Simulation summary

| Crystal | Space group | Case | experimental value | Theory | Result |
|---|---|---|---|---|---|
| skutterudite NiP₃ | - | - | - | isotropic Eliashberg theory in PBEsol | superconducting critical temperature T_c from the isotropic Eliashberg equations 1.5 K |
| Sr3In2Ge | Cmcm | - | - | isotropic Eliashberg theory in r2SCAN | superconducting critical temperature T_c from the isotropic Eliashberg equations 0.0 K |
| NbTiB₂ | #38 | - | - | isotropic Eliashberg theory in r2SCAN | superconducting critical temperature T_c from the isotropic Eliashberg equations 0.0 K |
| Ba3Sn5 | Cmcm | - | - | isotropic Eliashberg theory in PBEsol | superconducting critical temperature T_c from the isotropic Eliashberg equations 0.5 K |
| Y3Se2S2 | C2/m | - | - | isotropic Eliashberg theory in r2SCAN | superconducting critical temperature T_c from the isotropic Eliashberg equations 0.0 K |
| Nb₃B₂ | #127 | - | - | isotropic Eliashberg theory in r2SCAN | superconducting critical temperature T_c from the isotropic Eliashberg equations 0.0 K |
| Nb₂TiC₂ | #166 | spin-orbit: if heavy | - | isotropic Eliashberg theory in r2SCAN | superconducting critical temperature T_c from the isotropic Eliashberg equations 0.0 K |
| Pt₂ScSi | #63 | - | - | isotropic Eliashberg theory in r2SCAN | superconducting critical temperature T_c from the isotropic Eliashberg equations 0.0 K |
| Ga₃Pt₄La₂ | #64 | - | - | isotropic Eliashberg theory in r2SCAN | superconducting critical temperature T_c from the isotropic Eliashberg equations 5.4 K |
| HfTcB2 | Pnma | - | - | isotropic Eliashberg theory in PBEsol | superconducting critical temperature T_c from the isotropic Eliashberg equations 0.5 K |
| LiZr3In4 | P4/mmm | - | - | isotropic Eliashberg theory in r2SCAN | superconducting critical temperature T_c from the isotropic Eliashberg equations 0.0 K |
| NbLaSi₃ | #107 | - | - | isotropic Eliashberg theory in PBEsol | superconducting critical temperature T_c from the isotropic Eliashberg equations 4.8 K |
| spinel CuRh2S4 | Fd-3m | - | superconducting temperature 4.8 K | isotropic Eliashberg theory in PBEsol | superconducting critical temperature T_c from the isotropic Eliashberg equations 3.3 K |
| WNbTa₃ | #107 | spin-orbit: if heavy | - | Eliashberg theory (on r2SCAN's linear response, with PBEsol's spin-orbit correction) | superconducting critical temperature T_c from the isotropic Eliashberg equations 5.2 K; anisotropic Migdal–Eliashberg critical temperature T_c (r²SCAN, SOC-corrected where applicable) 5.5 K; λ 0.77; ω_log (r2SCAN, with any SOC correction) 14.0 meV; linear specific heat coefficient γ_el (r2SCAN, incl. any SOC correction) 22.45 mJ/(mol K²); clean-limit London penetration depth (r2SCAN, with any spin-orbit correction) 36 nm |
| Nb₄TaC₄ | #12 | spin-orbit: if heavy | - | Eliashberg theory (on r2SCAN's linear response, with PBEsol's spin-orbit correction) | superconducting critical temperature T_c from the isotropic Eliashberg equations 1.1 K; anisotropic Migdal–Eliashberg critical temperature T_c (r²SCAN, SOC-corrected where applicable) 1.3 K; λ 0.44; ω_log (r2SCAN, with any SOC correction) 30.2 meV; linear specific heat coefficient γ_el (r2SCAN, incl. any SOC correction) 9.05 mJ/(mol K²); clean-limit London penetration depth (r2SCAN, with any spin-orbit correction) 66 nm |
| Ir₆Hf₂B | #225 | - | - | isotropic Eliashberg theory in PBEsol | superconducting critical temperature T_c from the isotropic Eliashberg equations 0.0 K |